Relaxed structures from a DFT study of interstitial H in InAl3As4 (P-43m)

They can include metastable forms and reference structures, such as a clean host or a free molecule. Learned potentials proposed many of the starting structures, and made any amorphous part.

A periodic cell (Al18As24HIn6, charge +1), relaxed in r2SCAN with forces of up to 0.15 eV/Å left:
49
Lattice="-5.7807 -5.7807 5.7807 -5.7807 5.7807 5.7807 -5.7807 0 -11.5614" pbc="T T T"
As -7.324 -1.539 -10.008
Al -8.684 0.029 -8.651
As -10.058 -1.498 -7.276
As -7.297 1.506 -7.242
Al -8.648 -2.867 -5.814
In -11.557 0.002 -5.764
In -5.798 -0.019 -5.752
Al -8.664 2.883 -5.717
H -10.915 -5.157 -4.631
As -13.058 -1.499 -4.255
As -10.059 1.496 -4.251
As -7.306 -1.519 -4.238
As -9.921 -4.14 -4.049
Al -5.772 -2.889 -2.86
Al -14.43 0.028 -2.891
Al -8.67 0.012 -2.857
Al -2.927 0.01 -2.906
Al -11.536 2.884 -2.866
Al -5.779 2.892 -2.858
Al -11.599 -2.809 -2.768
As -15.774 -1.549 -1.535
As -4.271 -1.498 -1.489
As -13.05 1.502 -1.483
As -7.285 1.513 -1.48
As -10.057 4.272 -1.464
As -7.248 -4.255 -1.431
As -10.042 -1.469 -1.442
Al -8.673 -2.884 0.043
In -5.794 -0.014 0.003
Al -8.668 2.883 0.034
In -11.554 0.021 0.055
As -10.086 -4.271 1.51
As -13.06 -1.492 1.542
As -7.29 -1.492 1.532
As -10.051 1.515 1.544
As -4.283 1.487 1.501
As -7.287 4.277 1.535
Al -5.766 -2.871 2.881
Al -8.667 0.01 2.921
Al -5.779 2.859 2.88
Al -14.369 -0.026 3.02
As -7.329 -4.221 4.247
As -10.046 -1.504 4.298
As -7.278 1.509 4.304
In -6.082 5.475 5.45
Al -8.687 -2.878 5.823
In -11.549 -0.025 5.814
Al -8.702 2.865 5.794
As -10.064 1.496 7.307

A periodic cell (Al18As24HIn6, charge -1), relaxed in r2SCAN with forces of up to 0.18 eV/Å left:
49
Lattice="-5.7807 -5.7807 5.7807 -5.7807 5.7807 5.7807 -5.7807 0 -11.5614" pbc="T T T"
Al -8.705 -0.046 -8.634
As -7.308 1.524 -7.303
As -9.946 -1.629 -7.189
In -11.494 -0.051 -5.821
In -5.747 0.068 -5.821
Al -8.67 2.902 -5.774
Al -8.388 -3.085 -5.496
As -7.3 -1.278 -4.262
As -10.087 1.539 -4.284
As -10.107 -4.314 -4.235
Al -11.578 -2.881 -2.897
Al -2.938 -0.038 -2.859
Al -11.602 2.9 -2.915
Al -8.709 0.093 -2.85
As -4.372 -1.628 -1.627
As -10.025 -1.531 -1.521
As -13.035 1.469 -1.541
As -7.273 1.533 -1.468
As -10.083 4.243 -1.493
As -7.34 -4.313 -1.447
In -5.733 -0.058 -0.06
Al -8.651 -2.877 0.038
In -11.529 -0.019 -0.025
Al -8.664 2.899 0.024
H -12.968 1.824 1.395
As -10.05 -4.254 1.521
As -13.065 -1.49 1.502
As -7.243 -1.494 1.526
As -1.54 -1.495 1.475
As -10.011 1.465 1.482
As -4.282 1.471 1.503
As -7.283 4.291 1.518
Al -11.871 2.668 2.586
Al -11.574 -2.878 2.893
Al -5.742 -2.879 2.932
Al -14.478 -0.012 2.914
Al -8.642 -0.001 2.9
Al -5.788 2.873 2.879
As -7.302 -4.286 4.27
As -10.046 -1.507 4.284
As -7.261 1.489 4.295
Al -8.71 2.909 5.731
Al -8.667 -2.907 5.797
In -11.551 0 5.788
In -5.792 5.775 5.763
As -7.28 -1.491 7.268
As -10.056 1.514 7.278
Al -8.671 0.007 8.65
As -10.055 -1.506 10.038

A periodic cell (Al18As24HIn6, atomic moments summing to 0.5 μB), relaxed in r2SCAN:
49
Lattice="-5.7807 -5.7807 5.7807 -5.7807 5.7807 5.7807 -5.7807 0 -11.5614" pbc="T T T"
As -10.044 -1.545 -7.275
As -7.302 1.49 -7.292
Al -8.638 -2.922 -5.751
In -5.746 0.015 -5.811
Al -8.672 2.881 -5.777
As -10.063 -4.287 -4.268
As -7.313 -1.427 -4.282
As -10.075 1.505 -4.28
Al -11.574 -2.904 -2.893
Al -2.907 -0.033 -2.876
Al -11.583 2.888 -2.903
Al -5.793 2.878 -2.893
Al -8.724 0.03 -2.844
As -4.322 -1.571 -1.558
As -7.307 -4.302 -1.471
As -10.069 -1.531 -1.498
As -13.065 1.487 -1.517
As -7.281 1.495 -1.49
As -10.056 4.248 -1.516
Al -8.677 -2.9 0.017
In -11.558 0.004 0.009
In -5.768 -0.042 -0.02
Al -8.66 2.887 0.003
H -12.784 2.1 1.441
As -10.055 -4.287 1.523
As -13.071 -1.51 1.505
As -7.272 -1.528 1.51
As -10.005 1.468 1.502
As -4.287 1.478 1.5
As -7.284 4.268 1.512
Al -11.641 2.79 2.805
Al -5.778 -2.916 2.899
Al -14.452 -0.005 2.893
Al -8.645 -0.033 2.905
Al -2.907 -0.024 2.89
Al -5.787 2.867 2.887
As -7.297 -4.297 4.276
As -10.057 -1.529 4.275
As -7.283 1.488 4.283
As -4.277 4.255 4.27
Al -8.677 -2.915 5.785
In -11.551 -0.016 5.787
In -5.772 -0.027 5.772
Al -8.692 2.884 5.759
In -5.778 5.77 5.776
As -7.291 -1.52 7.281
As -10.051 1.495 7.286
As -7.303 4.268 7.269
Al -8.676 -0.018 8.666

A periodic cell (Al18As24HIn6, charge +1), relaxed in r2SCAN with forces of up to 0.48 eV/Å left:
49
Lattice="-5.7807 -5.7807 5.7807 -5.7807 5.7807 5.7807 -5.7807 0 -11.5614" pbc="T T T"
As -7.338 1.443 -7.267
Al -8.693 -2.894 -5.79
In -5.739 -0.006 -5.815
Al -8.675 2.913 -5.809
As -10.051 -4.292 -4.278
As -7.246 -1.526 -4.304
As -10.092 1.533 -4.319
As -13.06 4.272 -4.28
As -4.281 1.446 -4.223
Al -8.417 0.265 -3.138
Al -11.659 -3.009 -2.927
Al -2.871 -0.036 -2.856
Al -11.568 2.908 -2.883
H -9.268 -1.192 -2.329
As -7.273 -4.293 -1.506
As -4.254 -1.534 -1.486
As -13.075 1.516 -1.519
As -7.236 1.532 -1.465
As -10.03 4.261 -1.52
As -10.253 -1.758 -1.304
In -5.749 -0.04 0.009
In -11.586 0.087 0.028
Al -8.665 2.91 0.015
Al -8.622 -3.005 0.095
As -13.044 -1.515 1.492
As -7.279 -1.514 1.509
As -10.031 1.513 1.515
As -4.274 1.493 1.503
As -7.269 4.274 1.51
Al -11.523 -2.869 2.899
Al -5.784 -2.916 2.889
Al -14.436 -0.008 2.881
Al -8.65 -0.005 2.899
Al -2.916 -0.037 2.876
Al -11.538 2.883 2.92
Al -5.775 2.873 2.888
As -7.282 -4.288 4.283
As -10.03 -1.5 4.278
As -4.283 -1.532 4.265
As -7.271 1.493 4.284
Al -8.669 -2.908 5.779
In -11.542 -0.014 5.783
In -5.783 -0.044 5.761
Al -8.655 2.864 5.795
In -5.775 5.766 5.771
As -7.289 -1.518 7.287
As -10.051 1.494 7.288
Al -8.674 -0.009 8.665
As -10.056 -1.505 10.039

A periodic cell (Al18As24HIn6, charge +1), relaxed in r2SCAN with forces of up to 0.65 eV/Å left:
49
Lattice="-5.7807 -5.7807 5.7807 -5.7807 5.7807 5.7807 -5.7807 0 -11.5614" pbc="T T T"
Al -8.407 -0.3 -8.427
As -7.253 1.494 -7.267
Al -8.654 -2.938 -5.767
In -11.562 0.002 -5.776
In -5.737 -0.037 -5.764
Al -8.685 2.869 -5.779
As -10.045 -4.306 -4.275
As -7.275 -1.524 -4.29
As -10.037 1.469 -4.283
As -13.009 4.211 -4.325
Al -11.546 -2.911 -2.921
Al -8.657 -0.028 -2.9
Al -2.904 0.007 -2.907
Al -11.527 2.838 -2.893
Al -5.794 2.881 -2.921
As -7.285 -4.282 -1.521
As -10.057 -1.524 -1.526
As -4.251 -1.538 -1.532
As -13.059 1.481 -1.514
As -7.282 1.492 -1.521
As -10.046 4.256 -1.526
In -5.816 -0.1 -0.069
Al -8.677 -2.907 -0.023
In -17.318 0.007 -0.016
In -11.558 -0.031 -0.017
Al -8.671 2.878 -0.021
As -4.472 1.739 1.263
As -10.057 -4.276 1.497
As -13.076 -1.519 1.482
As -7.29 -1.529 1.498
As -10.06 1.5 1.463
As -7.315 4.305 1.473
H -3.453 1.072 2.157
Al -8.67 0.021 2.836
Al -5.781 -2.928 2.857
Al -14.439 -0.02 2.885
Al -11.557 2.865 2.867
Al -5.861 2.971 2.919
As -10.073 -1.464 4.195
As -7.281 -4.293 4.261
As -4.307 -1.566 4.308
As -7.282 1.484 4.26
As -4.266 4.26 4.264
Al -8.631 -2.784 5.651
In -11.564 -0.002 5.752
Al -8.68 2.848 5.766
As -7.285 -1.519 7.276
As -10.055 1.477 7.269
Al -8.667 -0.011 8.66

A periodic cell (Al18As24HIn6, charge +1), relaxed in r2SCAN with forces of up to 0.61 eV/Å left:
49
Lattice="-5.7807 -5.7807 5.7807 -5.7807 5.7807 5.7807 -5.7807 0 -11.5614" pbc="T T T"
As -7.324 -1.543 -10.002
Al -8.683 0.03 -8.65
As -10.055 -1.497 -7.274
As -9.997 4.227 -7.315
As -7.294 1.505 -7.244
Al -8.642 -2.859 -5.807
In -11.556 0 -5.761
In -5.795 -0.014 -5.752
Al -8.664 2.881 -5.718
H -10.894 -5.104 -4.682
As -13.059 -1.499 -4.253
As -10.057 1.495 -4.25
As -7.298 -1.513 -4.235
As -9.927 -4.141 -4.069
Al -5.772 -2.89 -2.857
Al -14.431 0.027 -2.885
Al -8.669 0.012 -2.853
Al -2.932 0.011 -2.908
Al -11.534 2.881 -2.863
Al -5.78 2.894 -2.855
Al -11.596 -2.812 -2.774
As -4.269 -1.5 -1.485
As -13.05 1.503 -1.479
As -7.285 1.514 -1.477
As -10.057 4.273 -1.463
As -7.253 -4.257 -1.433
As -10.044 -1.469 -1.44
Al -8.671 -2.883 0.045
In -5.797 -0.018 0.002
Al -8.67 2.883 0.038
In -11.555 0.02 0.057
As -10.087 -4.267 1.51
As -13.063 -1.493 1.542
As -7.288 -1.494 1.537
As -10.051 1.513 1.548
As -4.283 1.482 1.497
As -7.288 4.277 1.538
Al -5.763 -2.875 2.886
Al -8.666 0.009 2.924
Al -5.778 2.853 2.877
Al -14.38 -0.025 3.01
As -7.33 -4.227 4.247
As -10.045 -1.505 4.301
As -7.277 1.509 4.308
In -6.092 5.461 5.448
Al -8.686 -2.882 5.825
In -11.553 -0.026 5.813
Al -8.704 2.861 5.801
As -10.067 1.489 7.31

A periodic cell (Al18As24HIn6, charge +1), relaxed in r2SCAN with forces of up to 0.17 eV/Å left:
49
Lattice="-5.7807 -5.7807 5.7807 -5.7807 5.7807 5.7807 -5.7807 0 -11.5614" pbc="T T T"
As -7.301 1.5 -7.292
As -10.056 -1.468 -7.243
Al -8.689 -2.902 -5.775
In -11.583 0.011 -5.755
In -5.813 -0.034 -5.814
Al -8.689 2.867 -5.782
As -10.098 -4.285 -4.304
As -7.304 -1.515 -4.284
As -10.071 1.499 -4.269
Al -11.576 -2.905 -2.892
Al -8.685 -0.01 -2.899
Al -2.918 0.016 -2.908
Al -5.799 2.841 -2.942
Al -11.577 2.874 -2.898
Al -14.438 -0.064 -2.842
As -7.344 -4.256 -1.564
As -10.061 -1.522 -1.52
As -4.295 -1.508 -1.535
As -13.085 1.499 -1.506
As -7.298 1.493 -1.515
As -10.074 4.261 -1.524
Al -8.7 -2.899 0.006
In -11.589 -0.039 -0.028
In -5.796 -0.013 -0.021
Al -8.726 2.844 -0.02
As -10.081 -4.311 1.463
As -13.088 -1.519 1.494
As -7.297 -1.509 1.493
As -1.525 -1.511 1.51
As -10.099 1.471 1.479
As -4.297 1.478 1.494
As -7.347 4.215 1.528
Al -14.508 -0.011 2.839
Al -8.68 0.014 2.853
Al -2.904 0.003 2.892
Al -11.565 2.884 2.852
Al -5.782 2.853 2.884
Al -5.826 -2.797 2.988
As -10.009 -1.576 4.209
As -7.303 -4.288 4.275
As -7.303 1.487 4.27
As -4.306 4.245 4.278
In -11.882 -0.358 5.427
Al -8.652 2.936 5.723
Al -8.678 -2.926 5.803
In -5.805 5.758 5.769
H -11.075 0.931 6.706
As -7.301 -1.518 7.281
As -9.951 1.667 7.45

A periodic cell (Al18As24HIn6, charge -1), relaxed in r2SCAN with forces of up to 0.15 eV/Å left:
49
Lattice="-5.7807 -5.7807 5.7807 -5.7807 5.7807 5.7807 -5.7807 0 -11.5614" pbc="T T T"
As -7.275 1.232 -7.293
As -10.077 -1.625 -7.239
Al -8.323 3.09 -6.091
Al -8.681 -3.001 -5.729
In -5.76 -0.153 -5.729
In -11.481 -0.032 -5.714
In -11.542 5.732 -5.696
As -9.923 1.54 -4.357
As -4.287 1.429 -4.253
As -13.048 4.154 -4.268
As -10.117 -4.279 -4.163
As -7.295 -1.602 -4.222
Al -2.895 -0.079 -2.862
Al -8.688 -0.029 -2.904
Al -11.509 2.759 -2.903
Al -14.422 -0.11 -2.834
Al -5.788 2.816 -2.843
Al -11.729 -2.85 -2.678
As -4.272 -1.587 -1.474
As -10.009 -1.544 -1.461
As -13.045 1.431 -1.468
As -7.273 1.413 -1.461
As -10.042 4.173 -1.483
As -7.277 -4.36 -1.447
H -13.025 -1.807 -1.363
Al -8.662 -2.957 0.031
In -11.555 -0.089 0.044
In -5.771 -0.086 0.041
Al -8.663 2.808 0.027
As -7.281 -1.589 1.547
As -10.041 1.44 1.55
As -4.262 1.418 1.546
As -7.289 4.196 1.53
As -13.048 -1.534 1.607
Al -5.787 -2.993 2.928
Al -2.91 -0.181 2.895
Al -8.669 -0.081 2.927
Al -14.482 -0.042 2.932
Al -11.563 2.805 2.934
Al -5.799 2.802 2.918
As -7.292 -4.374 4.318
As -10.054 -1.592 4.313
As -7.272 1.399 4.309
As -4.347 4.238 4.269
Al -8.661 -2.966 5.809
In -11.541 -0.077 5.832
Al -8.661 2.795 5.793
As -7.281 -1.554 7.27
As -10.037 1.434 7.322

A periodic cell (Al18As24HIn6, charge -1), relaxed in r2SCAN with forces of up to 0.12 eV/Å left:
49
Lattice="-5.7807 -5.7807 5.7807 -5.7807 5.7807 5.7807 -5.7807 0 -11.5614" pbc="T T T"
H -7.367 1.382 -9.935
Al -8.358 0.317 -8.974
As -9.923 -1.446 -7.411
As -10.023 4.211 -7.301
As -7.272 1.501 -7.131
Al -8.708 -2.885 -5.814
In -11.531 5.714 -5.791
In -5.773 -0.066 -5.727
Al -8.685 2.873 -5.708
As -10.043 -4.316 -4.294
As -7.304 -1.556 -4.25
As -13.043 -1.467 -4.282
As -10.076 1.451 -4.261
As -13.028 4.186 -4.305
Al -11.693 -3.039 -2.964
Al -8.698 -0.051 -2.866
Al -14.442 -0.016 -2.885
Al -2.887 -0.009 -2.867
Al -11.573 2.827 -2.873
Al -5.776 2.863 -2.843
As -7.28 -4.32 -1.463
As -10.093 -1.602 -1.545
As -4.272 -1.546 -1.494
As -13.07 1.464 -1.466
As -7.307 1.46 -1.488
As -10.063 4.242 -1.497
Al -8.698 -2.922 0.009
In -11.55 -0.08 -0.014
In -5.819 -0.07 0.001
Al -8.689 2.847 0.021
As -10.068 -4.309 1.535
As -7.307 -1.556 1.524
As -10.076 1.448 1.515
As -4.411 1.507 1.489
As -7.318 4.256 1.518
As -13.061 -1.522 1.556
Al -5.74 -2.884 2.932
Al -8.69 -0.053 2.915
Al -14.452 -0.008 2.909
Al -11.575 2.843 2.907
Al -5.832 2.871 2.918
As -7.245 -4.316 4.28
As -10.005 -1.595 4.328
As -7.301 1.454 4.296
In -5.705 -0.075 5.705
In -11.537 -0.078 5.785
Al -8.681 2.827 5.802
Al -8.582 -3.027 5.916
As -10.08 1.463 7.303

A periodic cell (Al18As24HIn6, charge +1), relaxed in r2SCAN with forces of up to 0.65 eV/Å left:
49
Lattice="-5.7807 -5.7807 5.7807 -5.7807 5.7807 5.7807 -5.7807 0 -11.5614" pbc="T T T"
As -7.299 1.455 -7.289
Al -8.801 -2.971 -5.9
In -5.706 -0.014 -5.838
Al -8.685 2.849 -5.798
As -7.539 -1.357 -4.501
As -10.072 -4.323 -4.285
As -10.113 1.498 -4.305
H -6.944 -2.369 -3.55
Al -11.587 -2.937 -2.91
Al -8.782 0.044 -2.862
Al -2.861 -0.031 -2.914
Al -5.782 2.846 -2.91
Al -11.593 2.871 -2.902
As -7.292 -4.354 -1.489
As -10.078 -1.554 -1.52
As -4.234 -1.513 -1.48
As -13.078 1.467 -1.522
As -7.284 1.461 -1.523
As -10.04 4.218 -1.528
Al -8.675 -2.914 -0.015
In -11.604 -0.061 -0.019
In -5.798 -0.037 0
Al -8.641 2.864 -0.018
As -10.018 1.414 1.446
As -10.044 -4.316 1.495
As -13.076 -1.563 1.491
As -7.283 -1.56 1.478
As -4.283 1.472 1.48
As -7.28 4.228 1.502
Al -5.798 -2.952 2.851
Al -14.451 -0.052 2.852
Al -8.642 -0.066 2.878
Al -2.907 -0.027 2.866
Al -5.775 2.841 2.884
Al -11.284 2.594 3.125
As -10.051 -1.556 4.246
As -4.336 -1.525 4.204
As -7.279 -4.321 4.267
As -7.292 1.463 4.262
As -4.274 4.231 4.256
Al -8.673 -2.935 5.759
In -11.532 -0.081 5.792
In -5.808 -0.053 5.766
Al -8.639 2.848 5.794
In -5.779 5.724 5.759
As -7.3 -1.553 7.271
As -10.049 1.463 7.266
As -7.291 4.258 7.284
Al -8.676 -0.047 8.652

A periodic cell (Al36As48HIn12, charge +1), relaxed in r2SCAN with forces of up to 0.11 eV/Å left:
97
Lattice="5.7807 11.5614 5.7807 5.7807 5.7807 -11.5614 -5.7807 11.5614 -5.7807" pbc="T T T"
H 0.669 18.001 -16.267
As 1.662 18.992 -15.642
Al 0.031 14.437 -14.45
Al 2.979 17.302 -14.359
As 1.502 15.842 -13.051
In 0.004 11.576 -11.571
Al 2.893 14.447 -11.553
Al -2.878 14.464 -11.569
Al 2.872 8.686 -11.531
In 0.004 17.359 -11.544
Al 2.897 20.24 -11.535
As 4.288 10.066 -10.057
As 1.513 13.063 -10.053
As -1.499 15.839 -10.056
As 4.277 15.836 -10.058
As 4.289 21.628 -10.052
As 1.515 18.853 -10.044
Al 2.875 5.796 -8.673
Al 0 8.682 -8.668
Al 2.891 11.56 -8.666
Al 0.01 14.451 -8.68
Al 5.781 14.452 -8.674
Al 2.891 17.332 -8.67
Al 0.002 20.232 -8.669
Al 5.785 20.236 -8.666
Al 2.896 23.118 -8.669
Al 5.754 8.754 -8.58
As 4.271 7.288 -7.286
As 1.508 10.057 -7.283
As -1.503 13.059 -7.305
As 4.269 13.079 -7.295
As 1.504 15.829 -7.287
As 7.283 15.842 -7.285
As 4.268 18.854 -7.302
As 1.506 21.62 -7.288
As 7.291 21.621 -7.282
As 4.274 24.644 -7.301
As 7.299 10.098 -7.238
In 0.005 5.801 -5.79
Al -2.873 8.653 -5.75
Al 2.885 8.67 -5.774
In 0.017 11.575 -5.78
In 5.753 11.585 -5.759
Al 8.633 14.414 -5.787
Al -2.859 14.481 -5.844
Al 2.894 14.455 -5.779
In -0.007 17.337 -5.801
In 5.77 17.352 -5.79
Al 2.891 20.231 -5.792
As 1.509 7.289 -4.269
As 4.273 10.048 -4.274
As -1.487 10.065 -4.277
As 1.517 13.072 -4.271
As 7.277 13.06 -4.257
As -1.509 15.828 -4.28
As 4.282 15.841 -4.281
As 10.021 15.793 -4.256
As 1.516 18.826 -4.299
As 7.277 18.852 -4.273
As 4.284 21.617 -4.295
Al 0.025 2.905 -2.932
Al -2.875 5.768 -2.886
Al 2.895 5.78 -2.895
Al 0.011 8.67 -2.884
Al 2.893 11.555 -2.892
Al 0.017 14.455 -2.894
Al 5.782 14.462 -2.889
Al 2.894 17.335 -2.894
Al 0.005 20.193 -2.938
Al 2.906 23.134 -2.932
As 1.561 21.565 -1.562
As 1.491 4.286 -1.512
As -1.512 7.297 -1.514
As 4.266 7.292 -1.512
As 1.507 10.06 -1.502
As -1.474 13.095 -1.476
As 4.267 13.078 -1.522
As 1.506 15.845 -1.506
As 7.289 15.846 -1.506
As -1.508 18.854 -1.519
As 4.266 18.862 -1.517
In 0.001 5.805 0
Al 2.892 8.672 -0.002
In 0.012 11.555 0.012
In 5.777 11.572 -0.023
Al 2.894 14.455 -0.01
In -0.001 17.347 -0.008
As 1.513 7.292 1.509
As 4.287 10.062 1.495
As 1.502 13.084 1.495
As 7.295 13.07 1.484
As 4.284 15.844 1.486
As 1.517 18.834 1.51
Al 2.857 11.554 2.849
Al 2.889 5.78 2.885
As 4.218 13.133 4.209
In 5.462 11.253 5.414

A periodic cell (Al36As48HIn12, charge -1), relaxed in r2SCAN with forces of up to 0.10 eV/Å left:
97
Lattice="5.7807 11.5614 5.7807 5.7807 5.7807 -11.5614 -5.7807 11.5614 -5.7807" pbc="T T T"
As 1.458 18.814 -15.77
Al 2.872 17.312 -14.433
As 1.503 15.774 -13.06
As 4.202 18.82 -13.021
As 4.276 24.662 -13.029
Al 2.898 8.66 -11.556
In 0.01 11.562 -11.562
Al -2.89 14.439 -11.551
Al 2.907 14.413 -11.559
In 0.012 17.319 -11.571
Al 2.875 20.24 -11.538
As 4.287 10.059 -10.069
As 7.247 13.093 -10.062
As -1.5 15.832 -10.059
As 4.26 15.848 -10.066
As 4.285 21.626 -10.063
As 1.523 13.051 -10.044
As 1.488 18.848 -10.047
Al 2.893 5.766 -8.653
Al 5.762 8.673 -8.655
Al 2.89 11.523 -8.667
Al 0.006 14.44 -8.683
Al 5.757 14.464 -8.683
Al 2.874 17.334 -8.671
Al 5.778 20.225 -8.677
Al 2.888 23.103 -8.67
Al 5.779 25.975 -8.678
Al 8.632 11.655 -8.631
As 4.271 7.277 -7.27
As 1.52 9.991 -7.294
As 7.284 10.068 -7.284
As -1.471 13.033 -7.334
As 4.263 13.069 -7.305
As 1.494 15.834 -7.276
As 7.278 15.828 -7.284
As 4.264 18.846 -7.294
As 1.495 21.605 -7.281
As 7.286 21.605 -7.285
As 4.26 24.615 -7.288
In -0.014 5.78 -5.767
Al 2.885 8.632 -5.755
Al -2.883 8.652 -5.767
In 0.025 11.539 -5.807
In 5.772 11.571 -5.784
Al 2.899 14.444 -5.781
Al 8.673 14.466 -5.753
In 5.776 17.341 -5.781
In 0.025 17.42 -5.805
Al 2.898 20.23 -5.772
Al -2.591 14.238 -5.479
H -1.397 13.346 -4.383
As -1.498 10.052 -4.282
As 4.272 10.057 -4.285
As 1.551 13.032 -4.312
As 7.286 13.064 -4.264
As 4.278 15.835 -4.277
As 10.065 15.84 -4.26
As -1.527 16.067 -4.256
As 7.296 18.828 -4.275
As 4.294 21.608 -4.28
As 1.511 7.249 -4.239
As 1.533 18.86 -4.249
Al -0.314 14.226 -3.204
Al -0.012 8.653 -2.895
Al 5.761 8.67 -2.894
Al 2.892 11.552 -2.889
Al 5.773 14.442 -2.884
Al 2.836 17.266 -2.854
Al 0.002 20.236 -2.878
Al 5.776 20.192 -2.891
Al 2.897 23.108 -2.897
Al 0.047 2.913 -2.848
Al 2.86 5.701 -2.834
As 1.39 15.694 -1.627
As -1.488 7.25 -1.502
As 4.243 7.299 -1.529
As 1.489 10.056 -1.51
As 4.261 13.068 -1.504
As 7.278 15.828 -1.492
As 4.246 18.818 -1.516
As 1.514 21.616 -1.49
As 1.628 4.128 -1.392
In 0.042 17.276 -0.073
In -0.003 0.012 -0.001
In 0.071 5.712 -0.045
Al 2.877 8.673 0.003
In -0.002 11.579 -0.001
In 5.777 11.571 0.001
Al 2.845 14.482 -0.042
As 4.279 10.051 1.501
As 1.516 13.07 1.507
As 7.287 13.059 1.514
As 4.28 15.808 1.504
As 1.498 18.809 1.488
Al 2.89 11.552 2.89
Al 2.9 17.321 2.882
As 4.272 13.07 4.261

A periodic cell (Al36As48HIn12, atomic moments summing to 0.5 μB), relaxed in r2SCAN:
97
Lattice="5.7807 11.5614 5.7807 5.7807 5.7807 -11.5614 -5.7807 11.5614 -5.7807" pbc="T T T"
As 1.506 18.853 -15.817
Al 2.888 17.332 -14.445
As 1.497 15.822 -13.068
As 4.269 24.649 -13.058
As 4.247 18.843 -13.05
Al 2.888 8.672 -11.557
In -0.001 11.57 -11.561
Al 2.889 14.445 -11.562
In 0.001 17.346 -11.569
In 5.779 17.35 -11.554
Al 2.888 20.235 -11.541
As 4.276 10.06 -10.06
As 1.513 13.065 -10.05
As 7.275 13.079 -10.056
As -1.5 15.843 -10.063
As 4.272 15.836 -10.06
As 4.278 21.625 -10.052
As 1.505 18.845 -10.047
As 7.289 18.846 -10.046
Al 2.891 5.774 -8.665
Al 5.774 8.676 -8.668
Al 2.885 11.547 -8.668
Al 0.003 14.453 -8.682
Al 5.776 14.46 -8.669
Al 2.89 17.335 -8.671
Al 8.672 17.337 -8.666
Al 0.004 20.23 -8.669
Al 5.779 20.232 -8.67
Al 2.89 23.119 -8.666
Al 5.779 26.002 -8.677
Al 8.63 11.6 -8.628
As 4.267 7.293 -7.29
As 1.498 10.039 -7.287
As 7.278 10.051 -7.27
As -1.502 13.073 -7.303
As 4.269 13.07 -7.301
As 1.51 15.826 -7.283
As 7.281 15.839 -7.279
As 4.265 18.852 -7.293
As 10.047 18.855 -7.29
As 1.501 21.618 -7.279
As 7.28 21.617 -7.281
As 4.266 24.634 -7.289
Al 2.89 2.892 -5.776
In -0.006 5.787 -5.781
Al -2.891 8.672 -5.775
Al 2.887 8.666 -5.776
In 0.004 11.569 -5.78
In 5.773 11.574 -5.775
Al -2.869 14.434 -5.759
Al 2.91 14.451 -5.78
Al 8.669 14.463 -5.767
In 0.032 17.382 -5.813
In 5.782 17.357 -5.779
Al 2.894 20.235 -5.778
As 1.505 7.285 -4.268
As 4.284 10.048 -4.278
As -1.5 10.059 -4.277
As 1.551 13.048 -4.282
As 7.29 13.069 -4.267
H -1.218 13.687 -4.316
As 4.288 15.842 -4.28
As 10.065 15.845 -4.274
As -1.531 15.932 -4.289
As 7.294 18.849 -4.266
As 1.515 18.858 -4.262
As 4.28 21.62 -4.278
Al -0.061 14.383 -2.96
Al 2.881 5.765 -2.889
Al 0 8.672 -2.89
Al 2.908 11.542 -2.883
Al 5.782 14.451 -2.888
Al 2.878 17.318 -2.889
Al -0.001 20.24 -2.886
Al 5.772 20.22 -2.891
Al 2.892 23.117 -2.89
As 1.502 4.261 -1.498
As -1.513 7.288 -1.517
As 4.255 7.297 -1.519
As 1.501 10.059 -1.499
As 4.273 13.068 -1.509
As 1.466 15.805 -1.537
As 7.282 15.837 -1.5
As 4.254 18.843 -1.51
As 1.503 21.623 -1.498
In 0.001 0.017 0.002
In -0.002 5.781 -0.009
Al 2.887 8.675 0.006
In 5.784 11.572 0.006
Al 2.872 14.446 -0.013
In 0.003 17.332 -0.016
As 4.278 10.06 1.503
As 7.294 13.07 1.514
As 4.266 15.835 1.49
As 1.508 18.838 1.5
Al 5.775 14.452 2.885
Al 2.887 17.332 2.888
